DFT results

Within r2SCAN on r2SCAN+rVV10 geometries, a free-standing (100) film of 6 cation layers cut from monoclinic (P21/c) HfO2 (with 2 × (O replaced by NH) on each face per 27 Å² cell) (remark: not checked against measurements; sensitive to the arrangement of H) is found to have a size of the vacuum-level shift from one face to the other of 0.00 eV.

a freestanding Hf0.5Zr0.5O2 membrane with (001) faces and 6 cation layers, derived from the monoclinic P21/c polymorph (alternating planes of hafnium and zirconium, uptake of 1 H2O per 27 Å² cell on each face) was studied in r2SCAN+rVV10 (remark: not checked against measurements; sensitive to the arrangement of H), where its size of the vacuum-level shift from one face to the other equals 0.10 eV and its change in ionization potential relative to the bare film (from the bulk VBM, averaged over both surfaces) equals -0.60 eV.

a free-standing (001) film of 6 cation layers cut from β (C2/m) Ga2O3 (indexed on a 12.2 × 3.0 × 5.8 Å cell, 2×1 cell, with 2 H2O taken up on each face per 37 Å² cell) was studied in r2SCAN+rVV10 (remark: not checked against measurements; sensitive to the arrangement of H), where its size of the vacuum-level shift from one face to the other equals 0.00 eV and its change in ionization potential relative to the bare film (from the bulk VBM, averaged over both surfaces) equals -2.66 eV.

a free-standing (010) film of 6 cation layers cut from monoclinic (P21/c) ZrO2 (with 1 × (O replaced by NH) on each face per 27 Å² cell) was studied in HSE06 on r2SCAN+rVV10 geometries (remark: not checked against measurements; sensitive to the arrangement of H), where its size of the vacuum-level shift from one face to the other equals 0.00 eV and its change in ionization potential relative to the bare film (from the bulk VBM, averaged over both surfaces) equals -1.11 eV.